Simulation summary

Y₂CsF₇ (#65); r2SCAN, harmonic; r2SCAN frequency of the lowest optical mode at Γ (negative values denote imaginary frequencies) 51 1/cm; highest Γ-point phonon frequency without LO-TO splitting (r2SCAN) 489 1/cm; ω_min at cell-doubling q-points (r2SCAN, negative if imaginary) 8 1/cm; max. imag. phonon freq. (r2SCAN, listed as negative, 0 if none) 0 1/cm; phonon cutoff frequency from r2SCAN 533 1/cm; phonon DOS centroid (r2SCAN) 225 1/cm
Ru₅Zr₂SiB₂ (#127); r2SCAN, harmonic; r2SCAN frequency of the lowest optical mode at Γ (negative values denote imaginary frequencies) 85 1/cm; highest Γ-point phonon frequency without LO-TO splitting (r2SCAN) 620 1/cm; ω_min at cell-doubling q-points (r2SCAN, negative if imaginary) 61 1/cm; max. imag. phonon freq. (r2SCAN, listed as negative, 0 if none) 0 1/cm; phonon cutoff frequency from r2SCAN 623 1/cm; phonon DOS centroid (r2SCAN) 262 1/cm
NbTaO₄ (#80); r2SCAN, harmonic; r2SCAN frequency of the lowest optical mode at Γ (negative values denote imaginary frequencies) 62 1/cm; highest Γ-point phonon frequency without LO-TO splitting (r2SCAN) 777 1/cm; ω_min at cell-doubling q-points (r2SCAN, negative if imaginary) 52 1/cm; max. imag. phonon freq. (r2SCAN, listed as negative, 0 if none) 0 1/cm; phonon cutoff frequency from r2SCAN 778 1/cm; phonon DOS centroid (r2SCAN) 362 1/cm